one N2 molecule on free-standing pristine graphene (physisorbed) was studied in r2SCAN+rVV10, where its center-of-mass distance from the midplane of the sheet equals 3.21 Å, its acute angle between the molecule's axis and the sheet's normal equals 90 degrees, its molecular Bader charge equals -0.01 e, its minimum molecule–sheet distance d(N_mol–C_sheet) equals 3.33 Å, its d(N–N) in the molecule equals 1.099 Å and its greatest distance by which a membrane atom is displaced equals 0.02 Å.